Calculated properties

According to r2SCAN, GdNiAl4Ge2 (gadolinium nickel aluminum germanide) (#166) has a ΔHf of -0.55 eV per atom.
At the r2SCAN level, the La-Cu-In compound La3Cu2In9 (#71) shows a ΔHf of -0.46 eV per atom.